{"formula": "tin(100)–sodium chloride (110) (rock salt structure) interface", "xc": "r2SCAN+rVV10", "spacing [Å]": 3.14}